At the r²SCAN level, Cl trapped at a vacancy of B in HfB2 (P6/mmm) (Cl next to 1 B) shows a shortest Cl-B interatomic distance of 1.75 Å and an off-center displacement of Cl from the vacancy at the nearest ideal B site of 0.48 Å.